Calculated properties

Q: What does optB88-vdW//rev-vdW-DF2 give for the reaction Ru(tmm)(CO)3* → Ru(tmm)(CO)2* + CO* on Ru(0001) precovered with 3.1 tmm per nm² (1.59 nm² cell, tmm: trimethylenemethane) (remark: the same calculation in rev-vdW-DF2 missed its lab check on clean surfaces' barriers; getting through the layer probably has a higher barrier)?
A: The activation barrier from the adsorbed reactant is 1.31 eV and the energy of the transition state relative to the gas-phase reactant is 0.65 eV.

Q: What does optB88-vdW//rev-vdW-DF2 give for CC(O)O(a) → CO$_{2}$(a) + C(a) on the molybdenum (110) surface (remark: the same calculation in rev-vdW-DF2 missed its lab check)?
A: The activation barrier from the adsorbed reactant is 1.01 eV.